## CoPd2Pt9 in P4/mmm
DFT (r2SCAN) results
unsigned on-site spin magnetic moment (Co, w/ SOC): 2.32 Bohr magnetons

## Ni2RhIr3 in C2/c
DFT (r2SCAN) results
unsigned on-site spin magnetic moment (Ni, w/ SOC): 0.27 Bohr magnetons
total spin magnetic moment with spin-orbit coupling: 0.71 μB per formula unit

## CdNiIO₆ in P3̄1c, #163
DFT (r2SCAN) results
unsigned on-site spin magnetic moment (Ni, w/ SOC): 0.85 Bohr magnetons

## U₂PtSi₃ (uranium platinum silicide) in Pmm2, #25
DFT (r2SCAN) results
unsigned on-site spin magnetic moment (U, w/ SOC): 2.12 Bohr magnetons

## CuI₂Br₄ in P1, #1
r2SCAN+rVV10 results
unsigned on-site spin magnetic moment (Cu, w/ SOC): 0.24 Bohr magnetons

## CsHgUBr₆ (cesium mercury uranium bromide) in P3̄1c, #163
r2SCAN+U results
unsigned on-site spin magnetic moment (U, w/ SOC): 1.17 Bohr magnetons

## CeAgTeSe in R-3m
r2SCAN+rVV10 results
unsigned on-site spin magnetic moment (Ce, w/ SOC): 0.99 Bohr magnetons

## PuSe₂IBr in P1̄, #2
r2SCAN+rVV10 results
unsigned on-site spin magnetic moment (Pu, w/ SOC): 4.09 Bohr magnetons

## CsAg₂HfF₈ (cesium silver hafnium fluoride) in C2/m, #12
DFT (r2SCAN) results
unsigned on-site spin magnetic moment (Ag, w/ SOC): 0.29 Bohr magnetons
total spin magnetic moment with spin-orbit coupling: 0.98 μB per formula unit

## Rb₃NpO₄ (rubidium neptunium oxide) in P2/c, #13
DFT (r2SCAN) results
unsigned on-site spin magnetic moment (Np, w/ SOC): 1.65 Bohr magnetons
total spin magnetic moment with spin-orbit coupling: 1.87 μB per formula unit

## Ti₄FeIr₅ intermetallic in P4/mmm, #123
DFT (r2SCAN) results
unsigned on-site spin magnetic moment (Fe, w/ SOC): 3.11 Bohr magnetons
total spin magnetic moment with spin-orbit coupling: 4.08 μB per formula unit

## Ni₄PdPt₃ intermetallic in P4mm, #99
DFT (r2SCAN) results
unsigned on-site spin magnetic moment (Pd, w/ SOC): 0.26 Bohr magnetons
unsigned on-site spin magnetic moment (Pt, w/ SOC): 0.35 Bohr magnetons
total spin magnetic moment with spin-orbit coupling: 4.73 μB per formula unit

## NaEu₂Te₃ (sodium europium telluride) in C2/c, #15
r2SCAN+rVV10 results
unsigned on-site spin magnetic moment (Eu, w/ SOC): 6.62 Bohr magnetons
total spin magnetic moment with spin-orbit coupling: 13.02 μB per formula unit

## TlEu₂Se₃ (thallium europium selenide) in Immm, #71
r2SCAN+rVV10 results
unsigned on-site spin magnetic moment (Eu, w/ SOC): 6.59 Bohr magnetons
unsigned on-site spin magnetic moment (Se, w/ SOC): 0.11 Bohr magnetons
total spin magnetic moment with spin-orbit coupling: 12.97 μB per formula unit

## HgRu(SO4)2 in P-1
DFT (r2SCAN) results
unsigned on-site spin magnetic moment (Hg, w/ SOC): 0.32 Bohr magnetons
unsigned on-site spin magnetic moment (Ru, w/ SOC): 0.68 Bohr magnetons

## AcCm3(PO4)4 in Cm
DFT (r2SCAN) results
size of the spin moment μS per curium atom with spin-orbit interaction included: 6.31 Bohr magnetons
total spin magnetic moment with spin-orbit coupling: 6.84 μB per formula unit